First-principles data

With HSE, we obtain for molybdenum incorporated on the aluminum sublattice in w-AlN (charge +2, spin 1/2, about Cs symmetry, nucleus: Al with 4 N at 1.86 to 1.96 Å, 3.08 Å from the atom with the most spin, mean of 2 alike) (remark: the isotropic part lacks core polarization) a ²⁷Al Fermi contact coupling A_iso of 22.9 MHz and a ²⁷Al anisotropic hyperfine constant b (A∥ = a + 2b) of 1.77 MHz. Calculations on a recoiling S atom in WS2 (2H polytype, bonded to 3 W, 150-atom cell at 0 K, at r2SCAN+rVV10's lattice, kicked along [0.7 0.3 -1 0.48], 31° from pointing at a bonded neighbour, on a line that passes 0.8 Å from the S atom 4.4 Å ahead) with r2SCAN molecular dynamics (remark: not checked against measurements; from the kinematics of one head-on collision with a free atom) yield a lowest Xe ion impact energy that can deliver the threshold recoil for any residual damage of 85.3 eV and an E_min of electrons to transfer E_d (any surviving defect) of 521 keV. With r²SCAN, we obtain for an O atom (bonded to 3 In and 1 Ga; 3.92 Å from the defect) at an O vacancy (charge +2; the missing O was bonded to 2 In and 1 Zn; nearest metals Zn at 1.9 Å, In at 1.9 Å, In at 2.3 Å, In at 3.1 Å and In at 3.2 Å) in amorphous oxide with a metal composition of In:Ga:Zn = 4:1:1 (remark: not checked against measurements; a learned potential made the glass; without the cell's charged background, about 0.2 eV higher per unit of positive charge; with the core hole its sign may differ) an initial-state O 1s core-level shift (CLS) from the mean O binding energy in the defect-free film of 0.43 eV and a ΔE_B(O 1s, initial state) with respect to the same site in the defect-free cell of 0.32 eV. With r2SCAN+rVV10, we obtain for orthorhombic antipolar Hf₀.₅Zr₀.₅O₂ (space group No. 61, Pbca) containing strontium on 3.12% of its cation sites and charge-balancing oxygen vacancies on 1.56% of its O sites (ε_xx = ε_yy = 0% referred to the polar phase's (111) plane, this phase's own lowest-energy orientation, one SQS realization, Zr₁₆Hf₁₅SrO₆₃) a unit-cell volume per cation site of 33.71 Å³ and a mean in-plane stress (tensile positive) of 1.1 GPa. Calculations on Ti at the grain boundary of a Σ7 (321)[-111] symmetric tilt bicrystal of fcc Ir (Ir-site substitution, solute areal density 1.21 nm⁻²) with PBEsol with spin–orbit coupling + Landauer transport (remark: the same calculation in r2SCAN missed its lab check on pure metals' clean boundaries; the solute hardly binds there; the solute's site lies off the boundary plane; may not be converged) yield a solute-induced increase in specific grain boundary resistance of 0.043 fΩ m², an areal resistance of 0.786 fΩ m², an average electron reflection coefficient of 60.1 % and a Landauer–Büttiker conductance per unit area of 0.7641 ×10¹⁵ S/m². With r2SCAN+rVV10, we obtain for P on N's site beside a vacancy of N in free-standing monolayer h-BN (remark: depends on the cell's size; a lower bound, as the guest's own compounds aren't counted; not checked against measurements) an E_f (q = 0), B-rich, μ_P from black P of 5.54 eV and an E_f (q = 0), N-rich, μ_P from black P of 10.91 eV. With r²SCAN, we obtain for an O atom (bonded to 1 In, 2 Ga and 1 Zn; 2.48 Å from the defect) at interstitial H (charge +1; as a hydroxyl; nearest metals Zn at 2.4 Å, Ga at 2.7 Å, Zn at 2.8 Å, Ga at 2.8 Å and Zn at 2.9 Å) in amorphous InGaZnO₄ with a low mass density of 5.53 g cm⁻³ (remark: not checked against measurements; a learned potential made the glass; without the cell's charged background, about 0.2 eV higher per unit of positive charge; with the core hole its sign may differ) an initial-state O 1s core-level shift (CLS) from the mean O binding energy in the defect-free film of 0.56 eV and a ΔE_B(O 1s, initial state) with respect to the same site in the defect-free cell of 0.41 eV. With r2SCAN with a full core hole, we obtain for an O atom (neighbours Ga at 1.91 Å (which has 4 O), In at 2.12 Å (5 O), In at 2.21 Å (5 O), In at 2.31 Å (6 O); 2.32 Å from the defect) at an O vacancy (charge 0; the missing O was bonded to 4 In; nearest metals In at 1.7 Å, In at 1.9 Å, In at 2.3 Å, In at 2.4 Å and Ga at 3.5 Å) in In-Ga-O in the amorphous phase (In:Ga at. ratio 2:1) (1 eV smearing, energy calibration from the experimental ZnO peak position) (remark: not checked against measurements; a learned potential made the glass; it may ionize in a larger cell) an O K-edge XAS peak cross-section (1st of 2 peaks) of 0.98 Mb and a maximum cross-section σ_max of O K-edge absorption peak 2 of 2 of 0.77 Mb. With r2SCAN on HSE06 geometries, we obtain for the yttrium-carbon pair (Y(Zr)–C(O)) in monoclinic ZrO₂ [P2₁/c, No. 14] (charge 0, spin 1/2, on the O site with 3 Zr at a mean 2.09 Å, about C1 symmetry, nucleus: Zr with 6 O at 2.09 to 2.31 Å and 1 C at 2.25 Å, 2.25 Å from the atom with the most spin) (remark: the isotropic part is numerically unsure by about 3 MHz; the isotropic part lacks core polarization; in a test radical the isotropic part was over 25% off the all-electron value) an isotropic ⁹¹Zr HFCC of 13.6 MHz. Calculations on a Si atom (bonded to 3 Cl, and to N of the surface) of intact adsorbed Si2Cl6 on bare cubic TaN(100), distorted (coverage 0.65 per nm²) with r2SCAN ΔSCF on r2SCAN+rVV10 geometries (remark: not checked against measurements; the thin slab distorts; the surface is metastable, as it has a lower form; partly dissociated, with a bond stretched by over 18%; the slab is probably too thin, so it may be 0.4 eV off) yield a Si 2p3/2 binding energy shift with respect to Si bound to 3 Cl and another Si in gaseous Si₂Cl₆ (adsorbate-free surface's work function added) of -4.98 eV, a Si 2p3/2 BE shift due to initial-state effects (reference: Si attached to 3 Cl and one other Si in an isolated Si₂Cl₆ molecule, after addition of the work function of the surface without adsorbate) of -2.33 eV and a final-state part of ΔBE(Si 2p3/2) vs. Si bonded to 3 Cl and Si in Si₂Cl₆(g) (work function Φ of the adsorbate-free surface added) of -2.65 eV. With RPBE on r2SCAN geometries, we obtain for aluminum incorporated on the titanium sublattice in orthorhombic TiSi [Pnma, No. 62] (remark: not checked against measurements) an Al impurity formation energy, referenced to bulk Al and bulk Ti of 2.67 eV. With rev-vdW-DF2, we obtain for an ordered monolayer of the phosphonic acid C8H19O3P (R-PO(OH)2 → RPO3H* + ½ H2, R = octyl) on bare Rh(111) (4.02 molecules per nm², 1 per cell) (remark: this kind of calculation missed its lab check; such changes were mostly too negative) a ΔΦ of -1.62 eV. With HISS, we obtain for antimony incorporated on the gallium sublattice in zinc-blende GaP (total spin moment of 1 μB in the +1 charge state and 0 μB in the 0 charge state) (remark: such values missed their lab check) a spectral width of the emission at T = 0 K (e⁻ capture, initial q = +1) of 0.12 eV and a photoluminescence linewidth at 0 K for recombination of a valence-band hole with the defect in charge state 0 of 0.17 eV. With ωB97M-V//r2SCAN+rVV10, we obtain for the reaction In* + 3 F* + 2 PEt3(g) → In vacancy + InF3(PEt3)2(g) at a top In atom (originally bonded to 3 O and 3 F) on fluorinated bixbyite In2O3(111), with 3.4 F per nm² (1.78 nm² cell) (remark: not checked against measurements) a total reaction energy per atom removed of 3.74 eV. With r²SCAN, we obtain for Rh on La's site in hexagonal La2O3 [P-3m1] (remark: this charge state isn't settled) a Bader charge on Rh for defect charge state q = +5 of 1.95 e. Calculations on the V_Nb–F complex in cubic NbC [Fm-3m, No. 225] with PBEsol on rescaled r2SCAN geometries (remark: not checked against measurements) yield a log10 of the vacancy concentration per host atom required to trap 50% of the F at 100 °C of -52.9, a log10 of the vacancy concentration per host atom required to trap 50% of the F at 400 °C of -29.5 and a log10 of the vacancy concentration per host atom required to trap 50% of the F at 800 °C of -18.7. Calculations on W on Ge's site in rutile GeO2 [P42/mnm] (charge +2) with r²SCAN yield a shortest W–O distance around W (×4) of 1.90 Å, a radial force constant k_r between W and each of its 4 nearest O neighbours of 13.3 eV/Å², a distance from W to each of its 5th through 6th closest O neighbors of 1.92 Å and a radial spring constant between tungsten and the 5th to 6th closest oxygen atoms of 10.2 eV/Å². With r²SCAN, we obtain for an O atom (bonded to 2 In and 2 Zn; 3.24 Å from the defect) at an O vacancy with one H 2.5 Å away (charge -1; as H on metal; the missing O was bonded to 1 In and 3 Zn; the metals nearest to the vacant site are Zn at 1.5 Å, Zn at 1.7 Å, In at 2.1 Å, Zn at 2.1 Å and Zn at 3.1 Å) in amorphous In-Zn oxide (In:Zn = 1:3) (remark: such values missed their lab check; a learned potential made the glass; it may ionize in a larger cell; metals trap two of the electrons, and in HSE06 such forms are almost never as stable as charge +1) a ¹⁷O quadrupolar coupling constant C_Q of -2.81 MHz and an asymmetry parameter η of the electric field gradient tensor of 0.54. Calculations on gaseous MgC12H20N2 in the saturated vapor over solid Mg2(C8H11N2)2(tBu)2 (C8H11N2 has SMILES CC(C)N=Cc1ccc[n-]1) (molecular solid, P-1, 1 f.u. per primitive cell) with r2SCAN+rVV10//rev-vdW-DF2 (remark: the same calculation in rev-vdW-DF2 missed its lab check on differences between like compounds; melting and decomposition are ignored) yield a mole fraction in the saturated vapor at a total pressure of 1 Torr of 0.76. Calculations on F⁻-induced Ge-Ge bond breaking in Ge(GeH₃)(OH)₂-GeH₃ (a germanium cluster model) in water (explicit solvation by 4 further H2O, 1 mol dm⁻³ etchant, direct mechanism involving no adduct, as an alternative to the lowest route found) with LC-ωPBE-D3(BJ)/SMD//B3LYP-D4 (remark: this method missed its lab check; ωB97M-V's barriers for Ge and SiGe are far above those from measured etch rates) yield an overall free-energy barrier ΔG‡ (25 °C, largest climb from the reactants or any earlier minimum) of 126.5 kJ/mol. Calculations on an Cl-decorated O vacancy near the SiO₂/Si₃N₄ interface (at a depth of 0.2 Å in amorphous Si₃N₄ from interface 1) with HISS (remark: one site in one model; shallow levels aren't counted; the defect moves or rebonds away from this site) yield a stable charge state at the VBM of amorphous Si₃N₄ of 1 e and an equilibrium charge state at E_F = E_C in a-Si₃N₄ of -1 e. Calculations on an In vacancy near the interface of pseudomorphic In0.5Ga0.5As on InP(001) (0.8 Å into the InP from interface 1, at a site bonded to 2 As + 2 P) with HISS (remark: one site in one model; a metastable level in HSE06; the defect moves or rebonds away from this site; the same calculation in HSE06 missed its lab check) yield a +3/+2 CTL relative to the In₀.₅Ga₀.₅As VBM of 0.41 eV. Calculations on a single Cl adatom on bare GaAs(110) with transition-state theory on r2SCAN+rVV10 (remark: this method missed its lab check on barriers) yield a single-path hopping rate in the second most favorable direction at 25 °C of 5.9e-08 s⁻¹, a single-path hopping rate in the second most favorable direction at 100 °C of 0.00061 s⁻¹, a single-path hopping rate in the second most favorable direction at 250 °C of 23 s⁻¹ and a single-path hopping rate in the second most favorable direction at 400 °C of 8100 s⁻¹. With HSE, we obtain for the zinc-bismuth pair (Zn(Si)–Bi(Si)) in diamond cubic Si (charge 0, spin 1/2, about Cs symmetry, nucleus: Si with 3 Si at 2.33 to 2.35 Å and 1 Bi at 2.63 Å, 6.25 Å from the atom with the most spin) (remark: probably depends on the cell's size) a net spin within the atom's Voronoi cell of 0.026 electrons and a site-projected net spin of p character (PAW sphere) of 0.011 electrons.